DFT results

Crystal; Space group; Case; Functional; Remark; Result
tetragonal MoNb4; I4/m, No. 87; -; optB88-vdW; -; density of states within about 0.2 eV of the Fermi level 1.146 states/eV per atom
hexagonal PbCoLu; P63/mmc, No. 194; -; AM05; -; density of states within about 0.2 eV of the Fermi level 0.682 states/eV per atom
cubic AuPt2; Fd-3m, No. 227; lattice fixed to that of Pt2Cu; r2SCAN+SOC; -; density of states within about 0.2 eV of the Fermi level 0.528 states/eV per atom
cubic MgCoMn2; F-43m, No. 216; -; optB88-vdW; not the ground state; "density of states within about 0.2 eV of the Fermi level 0.991 states/eV per atom; mean Fermi velocity 1.857 10⁵ m/s; spin polarisation near the Fermi level -33.73 %; largest spin moment on one atom 3.390 μB"
tetragonal Fe2NbTiTa4; P4/mmm, No. 123; -; r2SCAN+SOC; -; "density of states within about 0.2 eV of the Fermi level 0.702 states/eV per atom; largest spin moment on one atom 1.485 μB; largest orbital moment on one atom, in size 0.033 μB"
rhombohedral Sn5C2Ge3; R3m, No. 160; -; GAM; -; density of states within about 0.2 eV of the Fermi level 0.147 states/eV per atom
tetragonal PdTa2Si2; P4/mbm, No. 127; -; r2SCAN; -; density of states within about 0.2 eV of the Fermi level 0.487 states/eV per atom
Sc4RuCo; I422; at 8 GPa; PBEsol; -; density of states within about 0.2 eV of the Fermi level 0.998 states/eV per atom